When a Ga atom (bonded to 3 N at 1.93 to 1.97 Å; 1.9 Å from the defect's centre; 1.7 Å into the GaN from the interface at the N face (000-1) of GaN) at an N vacancy (charge +1; 0.9 Å into the GaN from the interface at the N face (000-1) of GaN) in a stack of Al2O3 on GaN(0001) is calculated with HSE (remark: one small model of the interface; the glass has partly ordered), the intrinsic-atomic-orbital (IAO) charge of Ga (ground state) is 0.65 e.
We ran PBEsol on HSE06 geometries on the N_{O}–N_{O} complex in rutile SnO2 in P4_2/mnm (charge 0, spin 1, about C2h symmetry, nucleus: O with 3 Sn at 2.06 to 2.07 Å, 2.93 Å from the atom with the most spin, mean of 4 alike) and found that its isotropic ¹⁷O hyperfine coupling a is -0.55 MHz, its axial ¹⁷O hyperfine coupling b (A∥ = a + 2b) is -1.77 MHz, its quadrupole coupling eQVzz/h of ¹⁷O is 6.26 MHz and its net spin on the atom (in its Voronoi cell) is 0.020 electrons.
When the gas-phase reaction of NbI5 with HN(CH3)2 to form Nb(N(CH3)2)I4 by proton transfer and HI elimination is calculated with PBE0-D3(BJ)//ωB97X-D3(BJ) (remark: the same calculation in ωB97M-V missed its lab check on activation energies; one step's saddle wasn't found in DFT), the transition-state enthalpy at 298 K (relative to the separated reactants, singlet path, step 2 of 2) is 4.1 kJ/mol.
We ran LAK ΔSCF on r2SCAN geometries on an In atom (with a share of the trapped electrons; neighbours O at 2.13, 2.21, 2.28 and 2.43 Å; H at 2.22 Å; nearest metal In at 2.73 Å; 1.96 Å from the defect) at an O vacancy holding one H (charge -1; as H on metal; the missing O was bonded to 3 In and 1 Ga; nearest metals In at 2.0 Å, Ga at 2.1 Å, In at 2.2 Å, In at 2.2 Å and Zn at 3.3 Å) in amorphous phase of In-Ga-Zn-O with 3:1:2 cation stoichiometry (remark: not checked against measurements; a learned potential made the glass; it may ionize in a larger cell; metals trap two of the electrons, and in HSE06 such forms are almost never as stable as charge +1; without the cell's charged background, about 0.2 eV higher per unit of positive charge) and found that its core-level In 3d binding-energy shift (relative to its element's mean in the defect-free film) is -0.49 eV.
We ran r²SCAN on N on S's site next to Ti on Mo's site in 2H-MoS2 in P63/mmc (2H polytype, at the measured lattice, charge -1, Cs symmetry, local vibrational mode: the 4th highest of 5, mostly of atoms other than the defect's N, in a phonon gap) (remark: its lab check passed, but had no case like this) and found that its isotope shift of the harmonic wavenumber (¹⁵N in place of ¹⁴N at the defect's N) is -0.6 cm-1.
We ran r2SCAN on r2SCAN+rVV10 geometries on the reaction B-C + CH3OH → B-OCH3 + H-C of one molecule with one B-C bond in amorphous SiBCN with 8% H (modelled as Si28B24N54C8H10) (at one 1.64 Å bond picked for a low transition state, with the attacked B bonded to 1 N and 2 C, and the leaving C to 2 B and 2 Si at angles of 91°, 117° and 121° to the bond) (remark: the same calculation in r2SCAN+rVV10 missed its lab check on reaction energies; the glass is a bond-switching model; this glass's gap and easiest reactions may be those of defects; the molecule splits at another bond first) and found that its reaction energy (from the free gas and the empty glass, negative if favourable) is -1.64 eV.
We ran r²SCAN on the N_{S}–Ta_{W} complex in tungstenite (WS2) in P6_3/mmc (2H polytype, at the measured lattice, charge 0) and found that its Bader charge of W (mean over 2 atoms 2.4 Å from the defect's centre) is 1.53 e, its Bader charge of S (one atom 2.4 Å from the defect's centre) is -0.72 e, its Bader charge of S (mean over 2 atoms 2.7 Å from the defect's centre) is -0.75 e, its Bader charge of S (mean over 2 atoms 3.2 Å from the defect's centre) is -0.76 e, its Bader charge of W (mean over 2 atoms 3.4 Å from the defect's centre) is 1.37 e and its Bader charge of S (mean over 2 atoms 3.4 Å from the defect's centre) is -0.70 e.
When the point defect Se_{O} in ordered Hf0.5Zr0.5O2 in Cmmm (on the 4j site with 2 Hf + 1 Zr neighbours at a mean 2.10 Å) is calculated with DD-RSH-CAM (remark: a further charge may be stable), the highest stable charge is 6 e and the lowest stable charge is 0.00 e.
We ran RPBE-D3//r2SCAN+rVV10 on CF2 adsorbed on fluorinated MgO(111), with 13.1 bridging F per nm² (coverage 1.09 per nm², intact) (remark: not checked against measurements) and found that its adsorption energy (negative if bound) is -0.12 eV.
We ran HSE06 (partly with r2SCAN force constants) + T-matrix on the point defect Sn_{B} in BN in F-43m (charge +1) (remark: not checked against measurements; the defect's scattering is probably a little low; a charged defect's resonance can depend on the cell's size; from a small supercell, whose images affect the defect strongly) and found that its lowest resonant phonon-scattering frequency (sharp or broad, from the scattering phase shifts) is 5.5 THz.
When In adatom at a close-packed Mo(110) step is calculated with transition-state theory on PBEsol with r2SCAN+rVV10's prefactor (remark: the same calculation in r2SCAN+rVV10 missed its lab check on barriers), the rate per path of hopping along the step's foot (25 °C) is 2.2e+07 s⁻¹, the rate per path of hopping along the step's foot (100 °C) is 2.2e+08 s⁻¹, the rate per path of hopping along the step's foot (250 °C) is 2.9e+09 s⁻¹ and the rate per path of hopping along the step's foot (400 °C) is 1.2e+10 s⁻¹.
When the point defect Au_{Zr} in monoclinic ZrO2 in P2_1/c (net spin 1 μB at charge +2 and 0 μB at charge +1, in a metastable form at charge +1) is calculated with HISS (remark: such values missed their lab check), the emission width at 0 K (electron capture at charge +2) is 0.59 eV.
When the band of the Ga-O stretch of O bonded to Ga and Si (mixed with the Si-O stretch of O bonded to Ga and Si; symmetric Si-C stretch of CH3 bonded to Si; one mode per cell) at the reacting site after the step O-H* + SiMe3(NMe2) → O-SiMe3* + HNMe2 on amorphous InGaZnO4 with 6.9 OH per nm² (1.2 nm² cell) is calculated with rev-vdW-DF2 (remark: one small patch, and a learned potential made the glass; the product may have lower forms), the mean length of the stretching bonds is 1.789 Å.
When the reaction SiH3CH3* → SiH2CH3* + H* on Ni/Si-terminated NiSi(111) precovered with 1.9 (Cp) per nm² (1.54 nm² cell) is calculated with rev-vdW-DF2 (remark: not checked against measurements; an adsorbed state may be short-lived), the reaction energy (each species adsorbed separately) is -1.19 eV.
When wurtzite GaN with 4.17% Ca and 4.17% Sn on the cation sublattice (stress-free, one quasi-random Ga44Ca2Sn2N48 cell, uniform polarization reversal through the layered hexagonal structure) is calculated with DFT-LDA (remark: not checked against measurements), the switching barrier is 434.9 meV per formula unit, the energy of the reversed state relative to the start, with the dopants left in place is 2.0 meV per formula unit and the spontaneous polarization (half the charge switched along c) is 132.7 μC/cm².
When the initially clean (100) surface of cubic TaN after 2.6 N per nm² were each replaced by 2 O (0.77 nm² cell) is calculated with RPBE//r2SCAN+rVV10 (remark: a rebuilt layer, which a real surface needn't reach; r2SCAN+rVV10's magnetism here may be an artefact; the starting surface has a lower form), the work function is 4.22 eV and the change in work function from the unmodified surface is 1.28 eV.